Computed values

According to PBEsol on HSE06 geometries, Si on Hf's site next to Ti on Hf's site in HfSiO4 in I41/amd (charge -1, spin 1/2, about Cs symmetry) has a summed spin population Σρ(Hf) of 0.01 electrons, a summed spin population Σρ(O) of 0.09 electrons, a summed spin population Σρ(Si) of 0.01 electrons and a summed spin population Σρ(Ti) of 0.89 electrons.

At the PBEsol on HSE06 geometries level, the nitrogen–yttrium complex (N_O–Y_Zr) in ordered Hf0.5Zr0.5O2 in Pc (polar orthorhombic polymorph, (001) planes occupied alternately by hafnium and zirconium, net charge +1, electron spin 1/2, at the oxygen position averaging 2.11 Å from 2 Hf and 1 Zr, symmetry close to C1) shows a summed spin population Σρ(Hf) of 0.01 electrons, a summed spin population Σρ(N) of 0.60 electrons, a summed spin population Σρ(O) of 0.36 electrons, a summed spin population Σρ(Y) of 0.02 electrons and a summed spin population Σρ(Zr) of 0.01 electrons.

At the HSE06 hybrid DFT level, the indium–yttrium complex (In_Hf–Y_Hf) in monoclinic HfO2 in P2_1/c (-1 charge state, S = 1/2, symmetry close to C1) (remark: this charge is never the stable one) shows a summed spin population Σρ(Hf) of -0.03 electrons, a summed spin population Σρ(In) of 0.00 electrons, a summed spin population Σρ(O) of 1.03 electrons and a summed spin population Σρ(Y) of 0.00 electrons.